Computed values

| Formula | System | Theory | Remark | Result |
|---|---|---|---|---|
| gaseous HfCl(OH) | name: chloro(hydroxo)hafnium | B2GP-PLYP-D3(BJ)//ωB97X-D3(BJ) | not checked against measurements | negative-ion vertical detachment energy 0.88 eV |
| gaseous Si(CH2SiMe3)F3 | name: trifluoro(trimethylsilylmethyl)silane | B2GP-PLYP-D3(BJ)//ωB97X-D3(BJ) | not checked against measurements; the ion is at best metastable | negative-ion vertical detachment energy 1.79 eV |
| gaseous Mn(CO)4 | name: tetracarbonylmanganese | r²SCAN-D4//ωB97X-D3(BJ) | not checked against measurements; the double hybrid and the other functionals disagree | negative-ion vertical detachment energy 2.77 eV |
| gaseous RuO2(OH) | name: hydroxodioxoruthenium | B2GP-PLYP-D3(BJ)//ωB97X-D3(BJ) | not checked against measurements; spin-contaminated; an electronic state is unsure | negative-ion vertical detachment energy 3.68 eV |
| gaseous C2H5Cl | name: chloroethane | r²SCAN-D4//ωB97X-D3(BJ) | not checked against measurements; not a one-electron transition, so may not be a spectrum's first strong band | anion vertical detachment energy (anion consists of loosely bound fragments) 3.21 eV |
| gaseous CuCp(NMe3) | name: (cyclopentadienyl)(trimethylamine)copper | ωB97M-V//ωB97X-D3(BJ) | not checked against measurements; the ion is at best metastable | anion vertical detachment energy (anion consists of loosely bound fragments) 1.30 eV |
| gaseous CHF2Cl | name: chlorodifluoromethane | CCSD(T)//ωB97X-D3(BJ) | not checked against measurements; not a one-electron transition, so may not be a spectrum's first strong band | anion vertical detachment energy (anion consists of loosely bound fragments) 4.13 eV |
| gaseous HfF2(NH3) | name: amminedifluorohafnium | PBE0-D3(BJ)//ωB97X-D3(BJ) | not checked against measurements | anion vertical detachment energy (anion consists of loosely bound fragments) 1.39 eV |
| gaseous FeOCl | name: chlorooxoiron | CCSD(T)//ωB97X-D3(BJ) | not checked against measurements | negative-ion vertical detachment energy 2.55 eV |
| gaseous RhH2F | name: fluorodihydridorhodium | ωB97M-V//ωB97X-D3(BJ) | not checked against measurements | negative-ion vertical detachment energy 2.84 eV |
| gaseous Zr(NH2) | name: amidozirconium | r²SCAN-D4//ωB97X-D3(BJ) | not checked against measurements; an electronic state is unsure; not a one-electron transition, so may not be a spectrum's first strong band | negative-ion vertical detachment energy 0.61 eV |
| gaseous W(NH2) | name: amidotungsten | CCSD(T)//ωB97X-D3(BJ) | not checked against measurements | negative-ion vertical detachment energy 1.03 eV |